DFT results

Q: What does DFT (PBEsol) give for Sr2CoO3 in Immm (on the lattice of Ca2CoO3)?
A: The net magnetization is 0.17 μB per atom.

Q: What does MS-PBEl give for TiIrCoAl in F-43m (at 12 GPa)?
A: The net magnetization is 0.25 μB per atom.

Q: What does LDA+U give for LaGdCo6B4 in P6/mmm?
A: The net magnetization is 0.59 μB per atom.

Task: estimate the SCAN+rVV10 result for YOsH6 in R-3m.
Answer: net magnetization 0.12 μB per atom

Q: What does WC give for full-Heusler VRu2Si (remark: not the ground state)?
A: The net magnetization is 0.22 μB per atom.

Task: estimate the DD-r²SCANH result for GdCuO2 in P63/mmc (at 1.5 GPa).
Answer: net magnetization 1.75 μB per atom

Q: What does vdW-DF2 give for MnPd5 in P-62m (remark: not the ground state)?
A: The net magnetization is 0.86 μB per atom.

Task: estimate the DFT (r2SCAN) result for MnAgZnIn in P4mm (-2.25% uniaxial strain along [110]).
Answer: net magnetization 0.88 μB per atom

Task: estimate the r²SCAN-L result for TiNb2Mn3 in P4/mmm (+1% uniaxial strain along [100], other dimensions held).
Answer: net magnetization 0.07 μB per atom

Q: What does AM05+SOC give for Pd4Ni in C2/m (remark: doubtful)?
A: The net magnetization is 0.42 μB per atom.

Task: estimate the DFT (PBEsol) result for RhNiAg4 in Pmmm (on the lattice of RhPdAg4).
Answer: net magnetization 0.10 μB per atom

Q: What does DFT (PBEsol) give for Hf2TiVN in P4/mmm (on the lattice of Hf2TiTaN)?
A: The net magnetization is 0.00 μB per atom.

Task: estimate the DFT (r2SCAN) result for RbMnSe2 in I-4m2.
Answer: net magnetization 1.00 μB per atom

Task: estimate the LDA (VWN) result for Mn3Rh in Pm-3m (+2.25% biaxial strain in the (001) plane, other dimensions held).
Answer: net magnetization 0.00 μB per atom

Q: What does DFT-LDA give for CrAgSe4 in P2/m?
A: The net magnetization is 0.00 μB per atom.

Q: What does DFT (r2SCAN) give for Ni2PdO4 in Cmmm (remark: not the ground state)?
A: The net magnetization is 0.57 μB per atom.

Task: estimate the DFT (PBEsol) result for TiAu2 in P2/m.
Answer: net magnetization 0.38 μB per atom

Task: estimate the hybrid DFT (HSE06) result for Sr2Cr3As2O2 in I-4m2.
Answer: net magnetization 0.36 μB per atom

Task: estimate the TASK result for HfCo5 in Cmmm.
Answer: net magnetization 1.17 μB per atom

Task: estimate the r²SCAN+rVV10 result for Ba2OsBiO6 in R-3 (remark: not the ground state).
Answer: net magnetization 0.30 μB per atom

Task: estimate the WC result for CrRh4 in I4/m.
Answer: net magnetization 0.30 μB per atom

Q: What does DFT (r2SCAN) give for Ca2LaFeO6 in Fm-3m (remark: not the ground state)?
A: The net magnetization is 0.30 μB per atom.

Task: estimate the BLYP result for Ti3Ir2CoAl3 in P-62m.
Answer: net magnetization 0.05 μB per atom

Q: What does r²SCAN+D3(BJ)-ATM give for Sr2CaRuO6 in I4/m?
A: The net magnetization is 0.20 μB per atom.